Compound	Space group	Method	Result
CaGdO2	R-3m	r²SCAN	average Ca Bader charge 1.45 e; average Gd Bader charge 1.60 e; average O Bader charge -1.52 e
Sr2RhPtZn	Imm2	r²SCAN	average Sr Bader charge 1.29 e; average Rh Bader charge -1.13 e; average Pt Bader charge -1.44 e; average Zn Bader charge -0.02 e